rhombohedral HgInPSe (space group R3m) by DFT-PBEsol -> volume 27.0 A^3/atom